Computed values

Mg2Nb2O7 (C2/m), (010) surface plane, 13.1 Å film by r2SCAN meta-GGA -> electron affinity χ 3.28 eV
NbRu5Si4 (P4/mmm), (110) surface plane, 8.2 Å film by HSE06 hybrid DFT -> theoretical band-gap energy 0.00 eV
Zn2ZrF8 (C2/m) by PET-MAD-S 1.6 (machine-learned potential) -> average volume per atom 12.7 Å^3/atom
AlB2-type MnB2 (P6/mmm), Pd substituting for Mn, 1 in 8 by HSE06 hybrid DFT (remark: not the ground state) -> mean density of states in a window of roughly ±0.4 eV centred on EF 0.314 states/eV per atom, spin polarization near the Fermi level 37.57 %, cell spin magnetic moment 25.63 μ_B, maximum local spin moment 3.829 μ_B
Ti2Mo5CrN8 (P3m1) by DFT (PBEsol) -> mean density of states in a window of roughly ±0.4 eV centred on EF 0.515 states/eV per atom, spin polarization near the Fermi level 1.88 %, maximum local spin moment 0.190 μ_B
ordered In0.4Ga0.6As0.8Sb0.2 (I-4m2) by DFT (PBEsol) -> formation enthalpy -0.19 eV per atom
Ca2Ni3As4 (P4mm), germanium-for-arsenic substitution (5-fold site), 1 in 16 by MACE-MPA-0 (machine-learned potential) -> substitutional energy 0.37 eV
CoNiCu2 (R3m), (11-20) surface plane, 7.4 Å film by DFT-LDA (remark: doubtful: it includes the strain energy of another functional's geometry) -> E_surf 2.98 J/m2